Simulation summary

L12 Al3Sc(111) / C54 TiSi2(001) junction, listed from the bottom up, matched at 3:4 surface cells, strained by up to 2.7%, close-packed rows parallel, with a the shortest axis and c the longest by r2SCAN meta-GGA (remark: an idealized interface) => interlayer spacing (between the lower Al3Sc and the upper TiSi2) 2.25 Å, minimum Al–Si separation between the underlying Al3Sc and the overlying TiSi2 2.62 Å, minimum Al–Ti separation between the underlying Al3Sc and the overlying TiSi2 2.74 Å, minimum Sc–Si separation between the underlying Al3Sc and the overlying TiSi2 2.77 Å, minimum Sc–Ti separation between the underlying Al3Sc and the overlying TiSi2 2.96 Å
amorphous SiO2 with 4.1×10¹⁴ OH/cm², reaction O-H* + SiH4 → O-SiH3* + H2, cell footprint 1.45 nm² by HSE06-D3(BJ)//r2SCAN+rVV10 (remark: r2SCAN+rVV10 missed its lab check on barriers; one patch of a glass that a learned potential made; the slab has a lower form) => reaction barrier from the adsorbed state 1.64 eV, apparent activation energy relative to the separated reactants 1.23 eV
gas-phase dissociative electron attachment e⁻ + iPr-fmd → CH3CHNCHNCH(CH3)2⁻ + CH3, parent molecule: the neutral radical of the N,N'-diisopropylformamidinato ligand by B2GP-PLYP-D3(BJ)//ωB97X-D3(BJ) (remark: not checked against measurements) => E_th (thermochemical, 0 K) 0.99 eV
nitrogen substituting for oxygen in amorphous indium gallium zinc oxide (In:Ga:Zn = 10:1:1), Fermi level at the conduction band edge, reference states ½N2 and ½O2, oxygen site with original nearest neighbors Zn (2.03 Å) and In (2.13, 2.16, 2.37 Å) by HISS (remark: a learned potential made the glass; not checked against measurements, and a related check on crystals missed; one site in one model) => defect formation energy, q = -1 3.71 eV